W4S5Se3 (space group P3m1, trigonal), -2% (0001) biaxial strain
functional: PBE0
theoretical direct band gap: 2.919 eV

ZrGeO4 (space group I-4m2, tetragonal), at 4 GPa
functional: PBE
theoretical direct band gap: 3.335 eV

Ge2BiSbTe5 (space group R3m), at 3 GPa
functional: HSE06
remark: doubtful: the gap is so narrow that the bands may be crossed or inverted
theoretical direct band gap: 0.350 eV

AlLuSc2O6 (space group R3, rhombohedral), in the Ga2LuAlO6 lattice
functional: PBE
theoretical direct band gap: 4.664 eV